| Formula | Space group | System | Functional | Average Si–O bond length over 2 bonds to the defect Si [Å] | O–O bond length at the defect [Å] |
|---|---|---|---|---|---|
| α-Al2O3 | R-3c | Si on Al's site next to interstitial O, charge +1, C1 symmetry | HSE06 at r²SCAN's lattice | 1.677 | 1.382 |